DFT results

Formula & Symmetry & System & Theory & Remark & Result \\
\hline
Ac1 Cl4 Cs1 & Fd$\bar{3}$m, no. 227 & - & DFT-r2SCAN & - & mean electron mass 1.02 electron masses \\
SrCu3O4 & P4/mmm & neutral Ar interstitial, 32-atom cell, from the pure elements & BEEF-vdW & doubtful: it includes the strain energy of another functional's geometry & defect formation energy 3.09 eV \\